First-principles data

Task: estimate the harmonic transition-state theory on RPBE//rev-vdW-DF2 result for the reaction SiH3CH3* → SiH2CH3* + H* on Si-terminated Mo3Si(110) precovered with 3.0 CO per nm² (1.35 nm² cell).
Answer: log₁₀ of the forward rate constant kf (s⁻¹) at 200 °C 10.3, log₁₀ of the forward rate constant kf (s⁻¹) at 300 °C 10.6, log₁₀ of the forward rate constant kf (s⁻¹) at 400 °C 10.9, 300 °C reverse rate constant per site at unit coverages, log10(k/s⁻¹) 10.1 and log10(sr) at 300 °C, with sr the reactive sticking coefficient without blocking by the layer -0.5

Task: estimate the r2SCAN meta-GGA result for an ordered alloy with Pd on 1 of 16 Cu sites in Cu in Fm-3m (neutral Cu15Pd cell of symmetry Im-3m, in tension along [110], other stresses relaxed).
Answer: deformation energy ΔE at 10% strain in tension 27.8 meV per atom

Task: estimate the CCSD(T)//ωB97X-D3(BJ) result for the gas-phase dissociative ionization e⁻ + ZnMe2(NCMe) → ZnMe2 + MeCN⁺ + 2 e⁻ (NCMe: acetonitrile) (remark: not checked against measurements).
Answer: thermochemical onset at 0 K 12.35 eV

Q: What does r2SCAN+rVV10 give for one Sb atom on free-standing monolayer 1H-MoTe2 with one Mo vacancy (remark: this method missed its lab check)?
A: The Eb at the lowest-energy site, relative to the free atom (positive = bound) is 3.16 eV, the relative energy of the permeation transition state (reference: isolated atom) is -1.06 eV, the relative energy of the deepest site (zero: Sb atom in its bulk) is -0.37 eV, the formation energy of the pass-through transition state, referenced to bulk Sb is 1.73 eV, the most favorable site energy, adatom on the perfect sheet as reference is -2.76 eV and the ΔETS for passing through the sheet (ref. adatom on pristine sheet) is -0.66 eV.